DFT results

With GAM, we obtain for UNi5 (F-43m) (ε_biax = +1% in the (001) plane) a volume of 13 Å³/atom.

With hybrid DFT (HSE06), we obtain for CaGeH6 (R-3) a calculated smallest direct gap of 2.836 eV.

With mBEEF, we obtain for NbWGe (P4/nmm) (on the lattice of ZrWGe) a density of states within about 0.2 eV of the Fermi level of 0.638 states/eV per atom.

Calculations on LiNbIrGa (F-43m) with vdW-DF-C09 yield an elastic constant C44 of 134.6 GPa, a Poisson's ratio (Hill average) of 0.293, a longitudinal speed of sound in a polycrystal of 5.402 km/s, a transverse speed of sound in a polycrystal of 2.923 km/s and an elastic Debye temperature of 399.9 K.

Calculations on S (P21/c) (at 2 GPa) with DFT (LDA) yield a calculated smallest direct gap of 2.012 eV.

With MEAM (force field), we obtain for MnFe2Ni8 (C2/m) (uniaxially strained by +2.4% along [100]) a volume of 11 Å³/atom.

Calculations on HfIr5Sn4 (P4/mmm) with hybrid DFT (HSE06) (remark: doubtful: it includes the strain energy of another functional's geometry) yield a formation energy of -0.3 eV/atom.

Calculations on PtSeS (Pm) (Pm order with 46% unlike pairs) with r2SCAN+D3(BJ) yield an energy relative to the P2/m order with 67% unlike pairs of 5.727 meV/atom.

With hybrid DFT (HSE06), we obtain for VGeO4 (Pmmn) a hole mass (harmonic mean over directions) of 1.451 m_e and a largest spin moment on one atom of 0.880 μB.

Calculations on SnZrBr6 (C2/m) with vdW-DF yield a bulk modulus of 14 GPa.

With DFT (r2SCAN), we obtain for PbMn2N3 (Cmcm) a volume of 14 Å³/atom.

Calculations on GeSn6C (R3m) with DFT (r2SCAN) yield a formation energy of 0.6 eV/atom.

With DFT-PBEsol, we obtain for Cs2CrClBr5 (I4mm) (no spin) a volume of 31 Å³/atom.

With MS0, we obtain for Nb4TaC5 (I4/m) a density of states within about 0.2 eV of the Fermi level of 0.344 states/eV per atom.

Calculations on Fe6PtPd (Fm-3m) with AM05 yield a calculated band gap of 0.0 eV.

Calculations on rutile VO2 (P42/mnm) (+3.6% shear strain between [110] and [001]) with PBEsol+DMFT yield a largest lasting moment of a d shell in the paramagnet of 0.723 μB, a largest instantaneous moment of a d shell of 1.604 μB and a mass enhancement of the quasiparticles of 2.057.

Calculations on Mg2Ti2Ir2InAl (P-4m2) (ε_biax = -0.5% in the (001) plane) with MACE-MPA-0 (machine-learned potential) yield an energy relative to the unstrained cell of 0.229 meV/atom and a mean in-plane stress, positive in tension of -0.463 GPa.

Calculations on Cu2ZnGeS4 (Aem2) with DFT (r2SCAN) (remark: doubtful) yield a hole mass (harmonic mean over directions) of 0.720 m_e.

With WC, we obtain for YPd5Al2 (I4/mmm) a density of states within about 0.2 eV of the Fermi level of 0.270 states/eV per atom.

Calculations on Cr4Co2CAs (P-3m1) with DFT-PBEsol yield a lowest optical phonon at the zone centre (negative if imaginary) of 67.35 cm⁻¹.

Calculations on In5BP3Sb3 (P3m1) with SevenNet-0 (machine-learned potential) yield a shear modulus (Hill average) of 14.21 GPa, a Young's modulus (Hill average) of 38.68 GPa, an elastic constant C11 of 70.78 GPa, an elastic constant C12 of 34.64 GPa, an elastic constant C13 of 33.93 GPa and an elastic constant C33 of 72.74 GPa.

With DFT (r2SCAN), we obtain for Ti2AlC MAX phase (P63/mmc) a volume of 14 Å³/atom.

Calculations on RbAgHgSe2 (I-4m2) with DFT (LDA) yield a volume of 25 Å³/atom.

With DFT (r2SCAN), we obtain for Hg3Zn2Te5 (Cm) (remark: doubtful: the gap is so narrow that the bands may be inverted) a mean electron effective mass of 0.03 m_e.